First-principles data

Formula, Symmetry, System, Functional, Mean lattice thermal conductivity at 300 K [W/(m K)], Lattice thermal conductivity across the c axis at 300 K [W/(m K)], Lattice thermal conductivity along the c axis at 300 K [W/(m K)], Mean lattice thermal conductivity at 300 K with a single isotope of each element [W/(m K)]
strontium calcium oxide SrCaO2, "P4/nmm, tetragonal", (2+2) SL, r2SCAN, 7.957, 8.531, 6.811, 7.994